Simulation summary

r2SCAN+rVV10 gives amorphous Bi63Nb25Al12 oxide (remark: a learned potential made the glass; this method failed its lab check; its conductivities tend to be low) a vibrational thermal conductivity at 600 K in the Allen–Feldman model of 0.628 W/mK. r2SCAN+rVV10 predicts that InSbSe glass (atomic ratio In:Sb:Se = 13:55:32) (remark: a learned potential made the glass; this method failed its lab check; its conductivities tend to be low) has a vibrational thermal conductivity at 100 K in the Allen–Feldman model of 0.166 W/mK, a vibrational thermal conductivity at 150 K in the Allen–Feldman model of 0.174 W/mK, a vibrational thermal conductivity at 200 K in the Allen–Feldman model of 0.178 W/mK, a vibrational thermal conductivity at 250 K in the Allen–Feldman model of 0.179 W/mK, a vibrational thermal conductivity at 400 K in the Allen–Feldman model of 0.181 W/mK and a vibrational thermal conductivity at 500 K in the Allen–Feldman model of 0.182 W/mK.